HSE06 predicts that the (010) facet of FHfS2Tl (P21/m) (12.7 Å thick film) has a mean distance to the nearest neighbour of 2.326 Å, a distance between the film's outermost nuclei of 13.73 Å and a shortest distance between two atoms of 1.905 Å.
HSE06 predicts that the (100) facet of AsBaFMg (P4/nmm) (10.9 Å thick film) has a mean distance to the nearest neighbour of 2.586 Å, a distance between the film's outermost nuclei of 8.817 Å and a shortest distance between two atoms of 2.499 Å.
r2SCAN gives the (010) surface of In4GaTe5 (Immm) (12.3 Å film) a mean distance to the nearest neighbour of 2.999 Å, a distance between the film's outermost nuclei of 9.999 Å and a shortest distance between two atoms of 2.843 Å.
HSE06+D3 predicts that a freestanding sheet of SSe5Sn2Zr (Cm) (2 layers thick) has a mean distance to the nearest neighbour of 2.630 Å, a height between the outermost atoms of 9.731 Å and a mean spacing of the layers of 6.386 Å.
PBEsol gives a (110)-cut slab of Ti3W2Zn (~9 Å thick, outermost Ti replaced by Zr) a mean distance to the nearest neighbour of 2.663 Å, a height between the outermost atoms of 7.231 Å and a distance from a replaced site to the nearest atom of the rest of the film of 2.719 Å.
r2SCAN gives the (101) facet of Cr4NiV5 (P4/mmm) (8.5 Å thick film) a mean distance to the nearest neighbour of 2.355 Å, a distance between the film's outermost nuclei of 7.576 Å and a shortest distance between two atoms of 2.217 Å.
r2SCAN predicts that the (101) surface of PdAg4Zn5 (P4/mmm) (9.1 Å film) has a mean distance to the nearest neighbour of 2.631 Å, a distance between the film's outermost nuclei of 8.253 Å and a shortest distance between two atoms of 2.502 Å.
r2SCAN gives the (10-10) surface of Hf2As (P-62m) (18.7 Å film) a mean distance to the nearest neighbour of 2.734 Å, a distance between the film's outermost nuclei of 17.20 Å and a shortest distance between two atoms of 2.644 Å.